Within PBE, the (112̄0) facet of ordered Ga₀.₅Al₀.₅P (P3m1) (7.8 Å film) is found to have a mean nearest-neighbor separation of 2.339 Å, a geometric slab thickness excluding atomic radii of 6.190 Å and a shortest interatomic distance d_min of 2.313 Å.